{"compound": "InGaZnO4 in a low-density amorphous state at 5.24 g/cm³", "system": "Ga atom (bonded to 5 O; 3.88 Å from the defect) at an O vacancy holding one H (charge -1; as H on metal; the missing O was bonded to 1 In, 1 Ga and 1 Zn; nearest metals Zn at 1.6 Å, Ga at 2.1 Å, In at 2.7 Å, In at 3.6 Å and In at 3.7 Å)", "method": "r²SCAN", "remark": "not checked against measurements; a learned potential made the glass; metals trap two of the electrons, and in HSE06 such forms are almost never as stable as charge +1; includes a lasting rearrangement of the glass; without the cell's charged background, about 0.2 eV higher per unit of positive charge; with the core hole its sign may differ", "initial-state Ga 1s binding-energy shift (relative to its element's mean in the defect-free film) [eV]": 0.03, "initial-state Ga 1s binding-energy shift (relative to the same atom without the defect) [eV]": 0.06}